Computed values

With LAK on r²SCAN geometries, we obtain for an In atom (neighbours O at 2.11, 2.15, 2.17, 2.17, 2.21 and 2.34 Å; nearest metal Zn at 3.06 Å; 5.49 Å from the defect) at an O vacancy holding one H (charge 0; as H on metal; the missing O was bonded to 1 In and 3 Zn; nearest metals In at 1.6 Å, Zn at 2.2 Å, Zn at 2.3 Å, Zn at 3.0 Å and In at 3.2 Å) in amorphous InGaZnO₄ (a-InGaZnO₄) (remark: a learned potential made the glass; it may ionize in a larger cell; this form is never the stable one in HSE06) a spin-up minus spin-down s-electron count in the atomic PAW sphere of 0.006 electrons, a p-electron spin moment of the atom within its PAW sphere of 0.003 electrons and a d spin density integrated over the atom's PAW sphere of 0.001 electrons.